Computed values

hydroxylated (0001) surface of α-Al2O3 with a bridging OH density of 15.3 nm⁻², adsorbed product of the step O-SiMe2(NMe2)* + H2O → O-SiMe2(OH)* + HNMe2 (earlier: SiMe2(NMe2)2 binds at O-H and loses NMe2 as HNMe2), coverage 0.73 per nm²
functional: r2SCAN on r2SCAN+rVV10 geometries
remark: the product may have lower forms
ΔE_vac relative to the adsorbate-free surface: 0.42 eV

amorphous SiO2 with 4.1 OH per nm², adsorbed product of the step O-SiH(NMe2)2* + H2O → O-SiH(NMe2)(OH)* + HNMe2 (earlier: SiH(NMe2)3 binds at O-H and loses NMe2 as HNMe2), coverage 0.69 per nm²
functional: r2SCAN on r2SCAN+rVV10 geometries
remark: one small patch, and a learned potential made the glass; the surface is metastable, as it has a lower form; the product may have lower forms
ΔE_vac relative to the adsorbate-free surface: -0.31 eV

fluorinated monoclinic HfO2(-111) surface (18.3 F/nm²), intact adsorbed aniline, coverage 0.76 per nm²
functional: r2SCAN on r2SCAN+rVV10 geometries
remark: the surface is metastable, as it has a lower form; a bond of the surface opens
ΔE_vac relative to the adsorbate-free surface: -0.94 eV